Calculations on the (110) facet of Sc$_{2}$AgGa [#123] (4.7 Å thick layer) with PBEsol yield a surface energy γ of 1.3 J/m^2.